Calculated properties

With r2SCAN, we obtain for orthorhombic MgCd4S2Se3 (space group Imm2) (-3% (001) biaxial strain) an E(ε) − E(0) of 7.208 meV per atom and an average in-plane stress (σxx + σyy)/2 (tensile > 0) of -1.477 GPa.